ωB97X-D3(BJ) gives gaseous SiClBr (name: bromochlorosilylene) a Hirshfeld charge on the Si atom of 0.25 e, a Hirshfeld charge on the Cl atom of -0.13 e and a Hirshfeld charge on the Br atom of -0.12 e. ωB97X-D3(BJ) predicts that gaseous SiH3(OH)⁺ (doublet, cation of: silanol) has a Hirshfeld charge on the Si atom of 0.71 e, a least positive Hirshfeld charge on one lone H on the central Si of 0.03 e, a most positive Hirshfeld charge on one lone H on the central Si of 0.11 e, a Hirshfeld charge on the hydroxo ligand of 0.04 e, a Hirshfeld spin population on the Si atom of 0.31 and a lowest Hirshfeld spin population on one lone H on the central Si of 0.00. ωB97X-D3(BJ) predicts that gaseous SiFClBr2⁻ (doublet, anion of: dibromochlorofluorosilane) has a Hirshfeld charge on the Si atom of 0.18 e, a Hirshfeld charge on the F atom of -0.24 e, a Hirshfeld charge on the Cl atom of -0.23 e, a Hirshfeld charge on each Br atom of -0.35 e, a Hirshfeld spin population on the Si atom of 0.48 and a Hirshfeld spin population on the F atom of 0.02. ωB97X-D3(BJ) predicts that gaseous SiH3(NH2) (name: aminosilane) has a Hirshfeld charge on the Si atom of 0.34 e, a Hirshfeld charge on each lone H on the central Si of -0.08 e and a Hirshfeld charge on the amido ligand of -0.09 e. ωB97X-D3(BJ) gives gaseous Si(iPr)3 (name: triisopropylsilicon) a Hirshfeld charge on the Si atom of 0.26 e, a Hirshfeld charge on each isopropyl ligand of -0.08 e, a Hirshfeld spin population on the Si atom of 0.72 and a Hirshfeld spin population on each isopropyl ligand of 0.09. ωB97X-D3(BJ) gives gaseous Si(NMe2)(OMe)3 (name: (dimethylamino)trimethoxysilane) a Hirshfeld charge on the Si atom of 0.53 e, a Hirshfeld charge on the dimethylamido ligand of -0.09 e, a least positive Hirshfeld charge on one methoxo ligand of -0.15 e and a most positive Hirshfeld charge on one methoxo ligand of -0.14 e. ωB97X-D3(BJ) predicts that gaseous Si(NH2)(OMe)2 (name: amidodimethoxosilicon) has a Hirshfeld charge on the Si atom of 0.38 e, a Hirshfeld charge on the amido ligand of -0.08 e, a Hirshfeld charge on each methoxo ligand of -0.14 e, a Hirshfeld spin population on the Si atom of 0.71, a Hirshfeld spin population on the amido ligand of 0.12 and a Hirshfeld spin population on each methoxo ligand of 0.1. ωB97X-D3(BJ) gives gaseous SiHFBr2 (name: dibromofluorosilane) a Hirshfeld charge on the Si atom of 0.38 e, a Hirshfeld charge on the H atom of -0.05 e, a Hirshfeld charge on the F atom of -0.19 e and a Hirshfeld charge on each Br atom of -0.07 e. ωB97X-D3(BJ) gives gaseous SiMe3(StBu)⁻ (doublet, in loosely held pieces, anion of: (tert-butanethiolato)trimethylsilane) a Hirshfeld charge on the Si atom of 0.25 e and a Hirshfeld spin population on the Si atom of 0.00. ωB97X-D3(BJ) gives gaseous Si(NMe2) (name: (dimethylamido)silicon) a Hirshfeld charge on the Si atom of 0.06 e, a Hirshfeld charge on the dimethylamido ligand of -0.06 e, a Hirshfeld spin population on the Si atom of 0.87 and a Hirshfeld spin population on the dimethylamido ligand of 0.13. ωB97X-D3(BJ) gives gaseous Si(OH)2(OMe) (name: dihydroxo(methoxo)silicon) a Hirshfeld charge on the Si atom of 0.41 e, a Hirshfeld charge on each hydroxo ligand of -0.14 e, a Hirshfeld charge on the methoxo ligand of -0.14 e, a Hirshfeld spin population on the Si atom of 0.70, a Hirshfeld spin population on each hydroxo ligand of 0.10 and a Hirshfeld spin population on the methoxo ligand of 0.10. ωB97X-D3(BJ) predicts that gaseous SiF2ClBr⁺ (doublet, cation of: bromochlorodifluorosilane) has a Hirshfeld charge on the Si atom of 0.63 e, a Hirshfeld charge on each F atom of -0.11 e, a Hirshfeld charge on the Cl atom of 0.15 e, a Hirshfeld charge on the Br atom of 0.44 e, a Hirshfeld spin population on the Si atom of 0.01 and a Hirshfeld spin population on each F atom of 0.00.